Simulation summary

ωB97M(2)//PBE0-D3(BJ) predicts that the gas-phase reaction InCl(NH2)2 → InCl(NH2) + NH2 (remark: not checked against measurements) has a BDE_298 of 301.6 kJ mol⁻¹. scalar-relativistic r2SCAN predicts that an isolated pair of neutral Ne and Ag atoms (lowest electronic state found, classical scattering by the repulsive part of the potential, Ne striking Ag at rest, by laboratory energy) (remark: not checked against measurements) has a cross-section for nuclear stopping at an energy of 119 eV of 104 eV Å², a cross-section for nuclear stopping at an energy of 356 eV of 183 eV Å², a cross-section for nuclear stopping at an energy of 1187 eV of 303 eV Å² and a cross-section for nuclear stopping at an energy of 3561 eV of 426 eV Å². DFT-r2SCAN gives a Ga atom (bonded to 4 O; 3.05 Å from the defect) at an O vacancy holding two H (charge 0; as two H on metals; the missing O was bonded to 2 Ga and 2 Zn; nearest metals Ga at 1.9 Å, Zn at 2.3 Å, Zn at 2.7 Å, Zn at 3.0 Å and Ga at 3.0 Å) in amorphous gallium zinc oxide with an atomic Ga:Zn ratio of 1:1 (remark: such values missed their lab check; a learned potential made the glass) a nuclear quadrupole coupling constant C_Q of ⁷¹Ga of -25.7 MHz and an asymmetry parameter η of the electric field gradient tensor of 0.18. transition-state theory on RPBE//r2SCAN+rVV10 predicts that the reaction PH3(g) → PH2* + H* (dissociative adsorption) at the two atoms of one dimer (bare Si and bare Si) on clean Si(001)-2×1 (2.36 nm² cell) (remark: r2SCAN+rVV10 missed its lab check on barriers) has a log₁₀ of the first-order rate constant for reaction from the adsorbed state, in s⁻¹, at 1000 °C of 10.2. DFT-r2SCAN predicts that a free-standing 0.23 nm thick (110) film of Ta (Im-3m) (1 atomic layer, 300 K, current along [001]) (remark: not checked against measurements) has a ballistic conductance divided by width (G_b/W) of 8.01 G₀/nm, an area-normalized ballistic conductance of 2.65 ×10¹⁵ S/m², an area-normalized ballistic conductance relative to bulk of 1.51 and a fraction of bulk conductivity at the same constant scattering time of 1.65. harmonic transition-state theory on RPBE//rev-vdW-DF2 predicts that Al(CH3CH(CH2)CH3)(CH2CHCH2)* → Al(CH2CHCH2)* + CH3CH(CH2)CH3* over the Al/Ni-terminated NiAl (110) surface has a log10 of the rate constant of the forward reaction in s⁻¹ at 200 °C of 4.1, a log10 of the rate constant of the forward reaction in s⁻¹ at 300 °C of 5.6, a log10 of the rate constant of the forward reaction in s⁻¹ at 400 °C of 6.6 and a log10 k_b (s⁻¹ per site, unit coverages) at 300 °C of 8.9. transition-state theory on r2SCAN-D4//PBE0-D3(BJ) gives the gas-phase reaction Pt(Me-amd)2 + H2O → Pt(OH)(Me-amd) + HMe-amd (Me-amd: N,N'-dimethylacetamidinato) (remark: not checked against measurements; the saddle lies below the separated products; the barrier from the reactants' complex may be much higher) a common logarithm of the pseudo-unimolecular rate constant in s⁻¹ at 200 °C with the co-reactant at 100 Pa of -5.5, a common logarithm of the pseudo-unimolecular rate constant in s⁻¹ at 300 °C with the co-reactant at 100 Pa of -3.3 and a common logarithm of the pseudo-unimolecular rate constant in s⁻¹ at 400 °C with the co-reactant at 100 Pa of -2.4. harmonic transition-state theory on r2SCAN+rVV10//rev-vdW-DF2 predicts that the reaction Rh(C2H5)Cl2* + H* → RhCl2* + C2H6* on Rh(111) (remark: the same calculation in rev-vdW-DF2 missed its lab check on barriers; the slab's lower magnetic state isn't used) has a lg(k_f/s⁻¹) at 200 °C, site-normalised, unit coverages of 3.9, a lg(k_f/s⁻¹) at 300 °C, site-normalised, unit coverages of 5.6, a lg(k_f/s⁻¹) at 400 °C, site-normalised, unit coverages of 6.8 and a log10 k_b (s⁻¹ per site, unit coverages) at 300 °C of 5.5.